LiErNiSn (F-43m) by MS0 => magnetic moment per atom 0.75 μB/atom
ordered Hf0.5Zr0.5Se1.5Te0.5 (P-3m1), neutral V_{Hf} defect, 36-atom cell, from the pure elements by r²SCAN+D3(BJ)-ATM => E_f 8.06 eV